tetragonal Ba1 Fe2 S4 (space group #87), -1.5% uniaxial deformation along [001]; DFT (PBE) (remark: doubtful: the average over energy may be far from the value at the Fermi level itself, and can even change the other way); mean density of states in a window of roughly ±0.2 eV centred on EF 0.621 states/eV per atom